Calculated properties

lithium calcium cobalt hydride (LiCaCoH6) (F-43m) was studied in PBEsol, where its shear modulus (Hill average) equals 31.76 GPa, its Young's modulus (Hill average) equals 78.73 GPa, its elastic constant C11 equals 98.74 GPa, its elastic constant C12 equals 26.24 GPa and its elastic constant C44 equals 29.07 GPa.

titanium aluminum carbide (Ti8AlC4) (C2/m) was studied in r2SCAN, where its density of states within about 0.4 eV of the Fermi level equals 0.564 states/eV per atom.

Within r2SCAN+SOC, B substituting for Ge (site 4 of 4) in Sn5Ge7 (P-4m2) (1 in 14) (remark: doubtful: it includes the strain energy of another functional's geometry) is found to have a substitution energy of 1.03 eV.

Within HSE06, a neutral Zr monovacancy in hafnium zirconium niobium nitride (Hf3Zr3NbN8) (R-3m) (calculated in a cell of 30 atoms) is found to have a density of states within about 0.4 eV of the Fermi level of 0.183 states/eV per atom.

Within MACE-MPA-0 (machine-learned potential), Zn substituting for Pt (site 3 of 3) in Y2Pt3Pd3 (Pmmm) (1 in 12) is found to have a substitution energy of 0.30 eV.

An Al atom occupying a Zn lattice site (site 3 of 3) in Ca-Zn compound CaZn11 (I41/amd) (on 1 of 22 sublattice sites) was studied in PBEsol, where its density of states within about 0.4 eV of the Fermi level equals 0.209 states/eV per atom.

NaIBr2 (P63/mmc) was studied in PBEsol, where its hole mass (harmonic mean over directions) equals 1.472 m_e, its elastic constant C11 equals 11.83 GPa, its elastic constant C12 equals 7.11 GPa, its elastic constant C13 equals 12.69 GPa and its elastic constant C33 equals 52.17 GPa.

the Mo-Rh-Pt compound MoRh4Pt4 (I4/mmm) was studied in HSE06 (remark: doubtful: it includes the strain energy of another functional's geometry), where its formation energy equals -0.22 eV/atom.

Within HSE06, Sn substituting for As in BaPtAs2O8 (C2/m) (1 in 6) is found to have a calculated widest gap near the Fermi level of 2.001 eV, a calculated gap between filled and empty levels of 1.413 eV, a net spin moment of the cell of 1 μB and a largest spin moment on one atom of 0.561 μB.

A neutral Cu-on-As antisite in Cu3AsSe4 (Pmn21) (32-atom cell) was studied in r2SCAN, where its density of states within about 0.4 eV of the Fermi level equals 0.475 states/eV per atom.

Within HSE06+D3(BJ), Sc substituting for Mo (site 1 of 2) in Mo2V2S7Se (P3m1) (1 in 6) is found to have a substitution energy of 0.46 eV.

Within PBEsol, neutral interstitial N in ordered W0.25Mo0.75 (P2/m) (calculated in a cell of 32 atoms) is found to have a density of states within about 0.4 eV of the Fermi level of 0.646 states/eV per atom.

Within evGW0@r2SCAN, magnesium zinc tungsten nitride (Mg3ZnW4N8) (C2/m) is found to have a calculated band gap of 1.32 eV.

the Ir-Ni compound Ir3Ni (P4/mmm) was studied in PET-OMat-S (machine-learned potential), where its bulk modulus equals 294 GPa.

Within PBEsol, aluminum tin telluride (Al2SnTe) (I-42d) is found to have an elastic constant C33 of 67.84 GPa, an elastic constant C44 of 29.23 GPa, a highest zone-centre vibration of the computed cell of 333.6 cm⁻¹, a Poisson's ratio (Hill average) of 0.282, a longitudinal speed of sound in a polycrystal of 4.286 km/s and a transverse speed of sound in a polycrystal of 2.360 km/s.

Within PET-MAD-S 1.6 (machine-learned potential), a neutral In-on-Ga antisite defect in ordered ScIn0.8Ga0.2 (P4/mmm) (40-atom simulation cell, with respect to the elemental phases) is found to have a formation energy of 0.24 eV.